First-principles data

With r²SCAN+rVV10, we obtain for the Si(Ge)^0 defect (site 1 of 2) in Ge3Si7 (Imm2) (30-atom cell, Si-rich growth conditions) (remark: doubtful: it includes the strain energy of another functional's geometry) a formation enthalpy of 0.02 eV.
With PET-OMAD-S+D3(BJ) (machine-learned potential), we obtain for a neutral Bi-on-Te antisite (site 3 of 4) in BiSb3S2Te4 (Cm) (30-atom cell, from the pure elements) a formation enthalpy of 0.83 eV.
Calculations on the (001) surface of Ti (Fm-3m) (8.1 Å film) with DFT-PBE yield a work function φ of 4.06 eV. In experiments on Ti (P63/mmc), the work function is 4.1 eV (approximate value, photoelectric threshold).
Calculations on an isolated sheet of BiI3 (P-31m) (2-layer stack) with SCAN yield an EA of 4.07 eV.
With DFT-PBEsol, we obtain for MnP-type PdSi a density of electronic states g(E) within roughly 0.4 eV on either side of the Fermi level of 0.262 states/eV per atom.
Calculations on an isolated sheet of IrTiBr6 (C2) (layer count 1) with PBE+D3(BJ) yield a cleavage energy E_cl of 0.23 J/m2.
With AM05, we obtain for Nb substituting for Ti in Ti4GaAl3 (Pmmm) (1 in 16) a density of electronic states g(E) within roughly 0.4 eV on either side of the Fermi level of 0.843 states/eV per atom.
With DFT-PBEsol, we obtain for the (11-20) facet of Ga2CuSiN4 (P-6m2) (thickness t = 6.4 Å) a surface energy σ of 1.80 J/m2.